| Compound | System | Method | Remark | Mean harmonic wavenumber weighted by IR intensity [1/cm] |
|---|---|---|---|---|
| a-SiO<sub>2</sub> surface at a coverage of 4.1 OH/nm² | band of the rock of CH3 bonded to C (mixed with the rock of CH3 bonded to N; the highest in wavenumber of 3 such; 3 modes per cell) at the reacting site before the step O-H* + O-Hf(NEtMe)3* → (O)2Hf(NEtMe)2* + HNEtMe (earlier: Hf(NEtMe)4 binds at O-H and loses NEtMe as HNEtMe), 1.5 nm² surface cell | DFT (PBEsol) | such values missed their lab check in r2SCAN+rVV10; one small patch, and a learned potential made the glass | 1046 |